Computed values

N vacancy close to the Si(001)/Si4O5N2 interface, 3.0 Å into the amorphous Si4O5N2 from interface 2, site bonded to 3 Si, E_F at the VBM of Si, vs. N2 molecules; r2SCAN (remark: one site in one model; the defect moves or rebonds away from this site; not checked against measurements); defect formation energy in charge state +1 3.23 eV; defect formation energy in charge state -1 3.80 eV
interstitial oxygen in amorphous InGaZnO4, at a site where it rests at charge 0 as a peroxide ion, with O bonded to Zn at 1.97 Å, Zn at 2.02 Å, In at 2.52 Å, and O bonded to Ga at 1.92 Å, In at 2.23 Å, Fermi level at the conduction band minimum, against ½O2; HSE06 (remark: a learned potential made the glass; not checked against measurements, and a related check on crystals missed; one site in one model); formation energy in charge state 0 0.94 eV; formation energy in charge state -2 -0.67 eV
atomic H adsorbed on Ni/Si-terminated NiSi(111) precovered with 0.6 iPr-dad per nm², 1.54 nm² cell, iPr-dad: 1,4-diisopropyl-1,4-diazabutadiene; optB88-vdW//rev-vdW-DF2 (remark: the same calculation in rev-vdW-DF2 missed its lab check on clean surfaces); formation energy referenced to gas-phase H2 -0.62 eV
Zn(Me-amd) adsorbed on Rh(111), Me-amd: N,N'-dimethylacetamidinate; rev-vdW-DF2 (remark: this method missed its lab check); E_f (vs. Zn(s), CH4(g), NH3(g), H2(g)) 2.63 eV
SiBr2Cl on Si-terminated h-MoSi2(10-11); optB88-vdW//rev-vdW-DF2 (remark: the same calculation in rev-vdW-DF2 missed its lab check; the surface itself rearranges); formation energy ΔE_f with respect to gaseous HCl, SiH4, HBr and H2 -3.26 eV
interstitially incorporated N2 molecule in amorphous-phase Ga2O3, void-adjacent site where it sits as molecular N2 in charge state 0, neither N bonded to a metal, E_F at the CBM, relative to N2 gas; HSE06 (remark: a learned potential made the glass; not checked against measurements; without dispersion; one site in one model); formation energy in charge state 0 1.70 eV
atomic H adsorbed on Al/Sc-terminated Al3Sc(111) precovered with 6.9 H per nm², periodic surface cell of 2.03 square nanometres; RPBE//rev-vdW-DF2 (remark: the same calculation in rev-vdW-DF2 missed its lab check on clean surfaces; the search may have missed a lower arrangement of the layer); formation energy referenced to gas-phase H2 -0.05 eV
H_i in a-Ga-Zn-O (Ga:Zn = 1:2), average over sites, Fermi energy at the conduction band bottom, with respect to ½H2; HISS (remark: a learned potential made the glass; not checked against measurements); formation energy in charge state +1 0.00 eV; defect formation energy ΔE_f(q = -1) with q = -1 limited to hydride geometries 0.21 eV
Al(acac) adsorbed on Mo(111), acac: acetylacetonate; rev-vdW-DF2 (remark: this method missed its lab check); E_f (vs. Al(s), CH4(g), H2O(g), H2(g)) 0.99 eV
CHC adsorbed on O-precovered Ru(0001) with 3.9 O atoms per nm², periodic surface cell of 1.02 square nanometres; optB88-vdW//rev-vdW-DF2 (remark: the same calculation in rev-vdW-DF2 missed its lab check on clean surfaces); formation energy ΔE_f with respect to gaseous CH4 and H2 2.62 eV; adsorption energy penalty vs. the clean surface (positive = weaker binding) 0.66 eV
interstitial O in amorphous In-Ga-Zn oxide (In:Ga:Zn = 5:1:6), at a site where it rests at charge 0 as a peroxide ion, with O bonded to Zn at 2.05 Å, Zn at 2.16 Å, In at 2.22 Å, and O bonded to Zn at 1.94 Å, Zn at 2.24 Å, In at 2.32 Å, Zn at 2.46 Å, Fermi level at the conduction band minimum, against ½O2; r2SCAN (remark: a learned potential made the glass; not checked against measurements, and a related check on crystals missed; a single hole may be bound too weakly; one site in one model); formation energy in charge state -1 0.57 eV
V_O defect in the interface region of a-HfO2 on a-In2O3, depth 6.5 Å from interface 1 into amorphous In2O3, site bonded to 4 In, E_F at VBM(a-In2O3), relative to gas-phase O2 molecules; HSE06 (remark: one site in one model; a charge may be bound only by the small cell; not checked against measurements); defect formation energy in charge state +1 1.09 eV
chlorine substituting for oxygen in amorphous indium gallium zinc oxide (In:Ga:Zn = 1:3:2), O site originally coordinated by Ga (1.82 Å) and three Zn (1.99, 2.00, 2.02 Å), E_F at the CBM, referenced to ½Cl2 and ½O2; HSE06 (remark: a learned potential made the glass; not checked against measurements; one site in one model; includes a lasting rearrangement of the glass); formation energy in charge state -1 2.96 eV
chlorine incorporated in place of oxygen in an amorphous In-Ga-O network (In-to-Ga ratio of 1 to 1), O site originally coordinated by two Ga (1.84, 1.84 Å) and one In (2.18 Å), Fermi level at the CBM, referenced to ½Cl2 and ½O2; HSE06 (relaxed in HSE06) (remark: a learned potential made the glass; not checked against measurements; one site in one model; the ion has left its site, so it's more like an interstitial near a neutral vacancy); formation energy in charge state -1 3.48 eV
AlFI adsorbed on Al-terminated γ-TiAl(110); rev-vdW-DF2 (remark: this method missed its lab check); E_f (vs. Al(s), HF(g), HI(g), H2(g)) -3.78 eV
CH3C(CH2)CH2 adsorbed on the Al/Rh-terminated RhAl(110) surface; r2SCAN+rVV10//rev-vdW-DF2 (remark: the same calculation in rev-vdW-DF2 missed its lab check); formation energy ΔE_f with respect to gaseous CH4 and H2 3.05 eV
ring-C6 adsorbed on Si-terminated NbSi2(10-12), ring-C6: a ring of bare carbon atoms; optB88-vdW//rev-vdW-DF2 (remark: the same calculation in rev-vdW-DF2 missed its lab check; the surface itself rearranges); formation energy ΔE_f with respect to gaseous CH4 and H2 9.74 eV
Co(C2H4) adsorbed on Co(0001); rev-vdW-DF2 (remark: this method missed its lab check); E_form (ref. Co(s), CH4(g), H2(g)) 2.17 eV
H_i near the a-HfO2/a-InGaZn4O7 interface, 0.7 Å into the amorphous HfO2 from interface 2, bonded to 1 O in charge +1 and to 1 In + 1 Zn in charge -1, E_F at the VBM of amorphous InGaZn4O7, vs. H2 molecules; r2SCAN (remark: one site in one model; its depth differs with its charge; not checked against measurements); defect formation energy in charge state -1 2.49 eV
an interstitial N2 molecule in amorphous In-Ga-Zn oxide (In:Ga:Zn = 1:2:1), mean over sites beside voids, Fermi level at the conduction band minimum, against N2 gas; HISS (remark: a learned potential made the glass; not checked against measurements; without dispersion); formation energy in charge state 0 0.91 eV
Ru(Me-amd)(CO) adsorbed on Al-terminated RuAl(100), Me-amd: N,N'-dimethylacetamidinate; rev-vdW-DF2 (remark: this method missed its lab check); formation energy relative to Ru(s), CH4(g), NH3(g), H2O(g) and H2(g) 4.04 eV
CoCl adsorbed on the Si-terminated CoSi2(111) surface pre-covered by 2.7 Co nm⁻², periodic surface cell of 1.12 square nanometres; optB88-vdW//rev-vdW-DF2 (remark: the same calculation in rev-vdW-DF2 missed its lab check on clean surfaces; the program warned about an electronic state); E_form (ref. Co(s), HCl(g), H2(g)) -1.06 eV; adsorption energy penalty vs. the clean surface (positive = weaker binding) 0.11 eV
nitrogen substituting for oxygen in amorphous indium gallium zinc oxide (In:Ga:Zn = 10:1:1), O site originally coordinated by two Ga (1.84, 1.86 Å) and one Zn (1.94 Å), Fermi level at the CBM, referenced to ½N2 and ½O2; HISS (remark: a learned potential made the glass; not checked against measurements, and a related check on crystals missed; one site in one model; includes a lasting rearrangement of the glass); formation energy in charge state +1 4.76 eV; formation energy in charge state -1 3.97 eV
W(CH3)F5 on W(110); rev-vdW-DF2 (remark: this method missed its lab check; some starts fell apart, so it may be short-lived); E_f (vs. W(s), CH4(g), HF(g), H2(g)) -3.36 eV